Computed values

At the r2SCAN meta-GGA level, Mo migration by the interstitial mechanism in zinc-blende GaAs (F-43m) (path: the lowest for long-range travel, charge 0) (remark: a change of spin could lower the barrier; this method missed its lab check) shows a migration volume (positive if pressure raises the barrier) of 18.8 Å³, a slope of the migration barrier with tensile biaxial strain in the (001) plane (minimum over orientations) of -115 meV/%, a slope of the migration barrier with tensile biaxial strain in the (001) plane (maximum over orientations) of -62 meV/%, a slope of the migration barrier with tensile strain under uniaxial stress along [110] (minimum over orientations) of -71 meV/% and a slope of the migration barrier with tensile strain under uniaxial stress along [110] (maximum over orientations) of -5 meV/%.